Computed values

According to r²SCAN+rVV10//rev-vdW-DF2, HCO adsorbed on Si-terminated tetragonal WSi2(112) (remark: the same calculation in rev-vdW-DF2 missed its lab check) has an E_f [CH4(g)/H2O(g)/H2(g) reference] of 1.36 eV.
At the DD-PBE0 level, nitrogen incorporated in place of oxygen in the amorphous Ga2O3 network (at an O site originally bonded to Ga at 1.83 Å, Ga at 1.91 Å, Ga at 1.92 Å, Fermi level at the conduction band minimum, against ½N2 and ½O2) (remark: a learned potential made the glass; not checked against measurements, and a related check on crystals missed; a single hole may be bound too weakly; one site in one model) shows a formation energy at charge 0 of 4.44 eV.
According to r²SCAN+rVV10//rev-vdW-DF2, Pt(cyclo[CH2CH2CHCHCH2CHCHCH])(CH3)2 adsorbed on Si-terminated PtSi(011) (axes b < a < c) (remark: the same calculation in rev-vdW-DF2 missed its lab check) has a formation energy, ΔE_form, using solid Pt, CH4 gas and H2 gas as references of 8.84 eV.
At the rev-vdW-DF2 level, COOH adsorbed on Mo(110) (remark: this method missed its lab check) shows an E_f [H2O(g)/CH4(g)/H2(g) reference] of 0.56 eV.
At the DD-PBE0 level, interstitial Cl in amorphous In-Ga-Zn oxide (In:Ga:Zn = 4:1:1) (mean over sites, Fermi level at the conduction band minimum, against ½Cl2) (remark: a learned potential made the glass; not checked against measurements) shows a formation energy at charge -1 of -0.75 eV.
According to HSE06, an interstitial O2 in amorphous InGaZnO_x (In:Ga:Zn = 2:1:3) (at a site beside a void where it rests at charge 0 as a triplet O2 molecule, with O bonded to no metal, and O bonded to Zn at 2.19 Å, Fermi level at the conduction band minimum, against O2 gas) (remark: a learned potential made the glass; not checked against measurements, and a related check on crystals missed; without dispersion; one site in one model) has a formation energy at charge 0 of 1.36 eV, a formation energy at charge -1 of 0.43 eV and a formation energy at charge -2 of -0.06 eV.
At the DD-PBE0 level, Cl on O's site in amorphous In-Ga-Zn oxide (In:Ga:Zn = 2:1:1) (at an O site originally bonded to Ga at 1.84 Å, Zn at 1.86 Å, In at 2.14 Å, Fermi level at the conduction band minimum, against ½Cl2 and ½O2) (remark: a learned potential made the glass; not checked against measurements; one site in one model; includes a lasting rearrangement of the glass) shows a formation energy at charge +1 of 1.40 eV.
At the optB86b-vdW on r²SCAN geometries level, Va_{N}^{×} in cubic HfN (No. 225) (remark: not checked against measurements) shows an E_form vs. N2 of 3.44 eV.
At the RPBE//rev-vdW-DF2 level, SiF2CH3 adspecies on the Si termination of NbSi2(10-12) (remark: the same calculation in rev-vdW-DF2 missed its lab check) shows an energy of formation from CH4(g), SiH4(g), HF(g) and H2(g) of -2.06 eV.
According to rev-vdW-DF2, H* on Al/Ir-terminated IrAl(110) (remark: this method missed its lab check) has a formation energy with H2(g) as the reference state of -0.62 eV.
According to optB88-vdW//rev-vdW-DF2, CHC adsorbed on Ru(0001) precovered with 7.9 CO per nm² (1.02 nm² cell) (remark: the same calculation in rev-vdW-DF2 missed its lab check on clean surfaces) has an E_f (vs. CH4(g), H2(g)) of 2.47 eV and a shift in adsorption energy vs. the clean surface (positive if weaker) of 0.51 eV.
At the r²SCAN+rVV10//rev-vdW-DF2 level, COH adsorbed on CsCl-type RuSi(110) with Ru/Si termination (remark: the same calculation in rev-vdW-DF2 missed its lab check) shows an E_f [CH4(g)/H2O(g)/H2(g) reference] of 2.24 eV.
According to DD-PBE0, the N-for-O substitution in amorphous In-Ga oxide with 1 In to every 1 Ga (at an O site originally bonded to Ga at 1.88 Å, Ga at 1.93 Å, In at 2.17 Å, Fermi level at the conduction band minimum, against ½N2 and ½O2) (remark: a learned potential made the glass; not checked against measurements, and a related check on crystals missed; a single hole may be bound too weakly; one site in one model) has a formation energy at charge 0 of 4.98 eV.
At the HISS level, O vacancy in a-InGaZnO4 (quench rate 270 K/ps) (mean over sites, Fermi level at the conduction band minimum, against ½O2) (remark: a learned potential made the glass; not checked against measurements) shows a formation energy at charge +2 of 4.34 eV.
At the r²SCAN+rVV10//rev-vdW-DF2 level, Rh(CH2CHCHCH) adsorbed on Rh(111) (remark: the same calculation in rev-vdW-DF2 missed its lab check; the slab's lower magnetic state isn't used) shows a formation energy, ΔE_form, using solid Rh, CH4 gas and H2 gas as references of 4.46 eV.
According to HSE06, interstitial H near the interface of monoclinic HfO2(001) on amorphous SiO2 (1.5 Å into the amorphous SiO2 from interface 1, bonded to 1 O at charge +1, bonded to 1 Hf + 1 Si at charge -1, Fermi level at the VBM of monoclinic HfO2, against H2 molecules) (remark: one site in one model; not checked against measurements) has a formation energy of the defect with charge q = +1 of -3.53 eV and a formation energy of the defect with charge q = -1 of 4.56 eV.
At the optB88-vdW//rev-vdW-DF2 level, atomic Al adsorbed on W(110) (remark: the same calculation in rev-vdW-DF2 missed its lab check) shows an E_form relative to bulk Al of -0.65 eV.
According to optB88-vdW//rev-vdW-DF2, CH3NH adsorbed on Si-terminated MnP-type RhSi(011) (axes b < a < c) (remark: the same calculation in rev-vdW-DF2 missed its lab check) has an E_f [CH4(g)/NH3(g)/H2(g) reference] of -0.12 eV.
At the HSE06 level, interstitial oxygen in amorphous indium zinc oxide (In:Zn = 2:1) (at a site where it rests at charge 0 as a peroxide ion, with O bonded to Zn at 1.96 Å, In at 2.20 Å, In at 2.56 Å, and O bonded to Zn at 2.03 Å, In at 2.23 Å, Fermi level at the conduction band minimum, against ½O2) (remark: a learned potential made the glass; not checked against measurements, and a related check on crystals missed; one site in one model) shows a formation energy at charge 0 of 0.58 eV and a formation energy at charge -2 of -0.23 eV.
At the r²SCAN level, a peroxide-type STH defect (q = +2) in a-InGaZnO (In/Ga/Zn = 1/4/1) (on atoms within a few Å of an O site at the top of the valence band, originally bonded to Ga at 1.83 Å, Ga at 1.84 Å, Zn at 1.96 Å, Fermi level at the conduction band minimum, against the perfect film) (remark: a learned potential made the glass; not checked against measurements, and a related check on crystals missed; one site in one model) shows a formation energy at charge +2 of 3.39 eV.
At the r²SCAN+rVV10//rev-vdW-DF2 level, SiCl2SiCl3 on Si-terminated tetragonal MoSi2(112) with 7.3 preadsorbed N atoms per nm² (1.24 nm² cell) (remark: the same calculation in rev-vdW-DF2 missed its lab check on clean surfaces; the surface itself rearranges; the layer has a lower arrangement that the search missed; may include a further rebuilding of the surface) shows an E_f [HCl(g)/SiH4(g)/H2(g) reference] of -5.18 eV and a shift in adsorption energy vs. the clean surface (positive if weaker) of 0.34 eV.
At the RPBE//rev-vdW-DF2 level, Al(CH3)3Cl adsorbed on the Al/Ni-terminated NiAl(110) surface (remark: the same calculation in rev-vdW-DF2 missed its lab check) shows an energy of formation from Al(s), CH4(g), HCl(g) and H2(g) of 1.47 eV.
At the rev-vdW-DF2 level, Co(CH2CHCH)(CO)3 adsorbed on Co/Si-terminated CoSi(100) precovered with 3.8 CO per nm² (1.56 nm² cell) (remark: this method missed its lab check on clean surfaces) shows an energy of formation from Co(s), CH4(g), H2O(g) and H2(g) of 6.90 eV and a shift in adsorption energy vs. the clean surface (positive if weaker) of -0.07 eV.
According to r²SCAN+rVV10//rev-vdW-DF2, Al(CH3CH(CH2)CH3)I adsorbed on Al-terminated γ-TiAl(110) (remark: the same calculation in rev-vdW-DF2 missed its lab check; some starts fell apart, so it may be short-lived; the slab's lower magnetic state isn't used) has an energy of formation from Al(s), CH4(g), HI(g) and H2(g) of 0.22 eV.
At the HSE06 level, substitutional N at the O site in a-InGaZnO with In:Ga:Zn = 5:1:3 (at an O site originally bonded to Zn at 1.99 Å, In at 2.05 Å, In at 2.09 Å, Fermi level at the conduction band minimum, against ½N2 and ½O2) (remark: a learned potential made the glass; not checked against measurements, and a related check on crystals missed; a single hole may be bound too weakly; one site in one model) shows a formation energy at charge 0 of 4.53 eV.
According to r²SCAN+rVV10//rev-vdW-DF2, CH3CH(CH2)OH adsorbed on Ir(111) (remark: the same calculation in rev-vdW-DF2 missed its lab check) has an E_f [CH4(g)/H2O(g)/H2(g) reference] of 1.57 eV.
At the HISS level, fluorine interstitial (F_i) in amorphous In2O3 (at a site where it rests at charge -1 as a fluoride ion, with F bonded to In at 2.12 Å, In at 2.14 Å, Fermi level at the conduction band minimum, against ½F2) (remark: a learned potential made the glass; not checked against measurements; one site in one model; includes a lasting rearrangement of the glass) shows a formation energy at charge -1 of -3.23 eV.
According to HSE06, interstitial H near the interface of GeO2 on Ge(001) (1.7 Å into the amorphous GeO2 from interface 1, bonded to 1 O at charge +1, bonded to 1 H at charge -1, Fermi level at the VBM of Ge, against H2 molecules) (remark: one site in one model; its rebonding leaves an atom further out short of a bond; the defect moves or rebonds away from this site; its depth differs with its charge; not checked against measurements) has a formation energy of the defect with charge q = -1 of 0.84 eV.
According to r²SCAN+rVV10//rev-vdW-DF2, Rh(C2H5)(PF3)2 adsorbed on the Al/Rh-terminated RhAl(110) surface (remark: the same calculation in rev-vdW-DF2 missed its lab check) has a formation energy referenced to solid Rh and gas-phase CH4, HF, PH3 and H2 of -4.23 eV.
According to HSE06, N on O's site in amorphous In-Ga-Zn oxide (In:Ga:Zn = 5:1:6) (mean over sites, Fermi level at the conduction band minimum, against ½N2 and ½O2) (remark: a learned potential made the glass; not checked against measurements, and a related check on crystals missed; a single hole may be bound too weakly) has a formation energy at charge 0 of 4.68 eV.
According to r²SCAN+rVV10//rev-vdW-DF2, adsorbed cyclo-CH(SiCl2)CHCHCHCH on the Si-terminated (210) surface of TiSi (indexed with b < c < a) (remark: the same calculation in rev-vdW-DF2 missed its lab check) has an energy of formation from HCl(g), SiH4(g), CH4(g) and H2(g) of 3.05 eV.
According to HSE06, a peroxide-type STH defect (q = +2) in a-InGaZnO (In/Ga/Zn = 4/2/3) (mean over sites at the top of the valence band, Fermi level at the conduction band minimum, against the perfect film) (remark: a learned potential made the glass; not checked against measurements, and a related check on crystals missed) has a formation energy at charge +2 of 2.88 eV.